First-principles data

SrMnIrAs2 in I-4m2, no. 119 by r²SCAN → volume 20.2 Å³ per atom
TiGeSe4 in Cmc21, no. 36 by r2SCAN+rVV10 shifted to the HSE06 gap → refractive index at 589 nm (along a) 3.62, refractive index at 589 nm (along b) 3.43, refractive index at 589 nm (along c) 3.77
Ba3MgRe2N6 in P-3m1, no. 164 by r²SCAN → mean Bader charge (Ba) 1.48 e, mean Bader charge (Mg) 1.74 e, mean Bader charge (Re) 1.33 e, mean Bader charge (N) -1.47 e
sanguite (KCuCl3) in P21/c, no. 14 by r2SCAN+U → calculated least direct gap 1.63 eV
KNi2P2 in C2/m, no. 12 by r²SCAN → quadrupole coupling size (Ni) 11.9 MHz, highest NQR line (Ni) 6.85 MHz, field gradient Vzz (P) 5.88 ×10²¹ V/m², field gradient's asymmetry (P) 0.17
UIrSi in Pnma, no. 62 by r²SCAN → magnetic moment 0.00 μB per atom
Ba2Zr6BCl17 in I4/m, no. 87 by r2SCAN+rVV10 → elastic constant (C11) 46.4 GPa, elastic constant (C12) 9.6 GPa, elastic constant (C13) 11.8 GPa, elastic constant (C33) 75.1 GPa, elastic constant (C44) 15.4 GPa, elastic constant (C66) 14.3 GPa
Au5GaAl in Imma, no. 74 by r²SCAN → electrons per atom (filled shells, Au 5d) 9.7, band centre from the Fermi level (filled shells, Au 5d) -4.85 eV, electrons per atom (filled shells, Ga 4s) 1.4, band centre from the Fermi level (filled shells, Ga 4s) -6.32 eV, electrons per atom (filled shells, Ga 4p) 2.2, band centre from the Fermi level (filled shells, Ga 4p) -4.03 eV